DFT results

LDA run on Ti3N2 (space group R-3c), lattice parameters set to Zr3N2 values finished: density of states within about 0.2 eV of the Fermi level = 0.641 states/eV per atom
HSE06 run on V4Ta2CN2 (space group C2) finished: density of states within about 0.2 eV of the Fermi level = 0.320 states/eV per atom